Simulation summary

Q: What does PBE give for the (11-20) surface of rhombohedral SnGe3 (#160) (hydrogen-terminated film, 4.2 Å thick)?
A: The ionisation energy is 5.0 eV.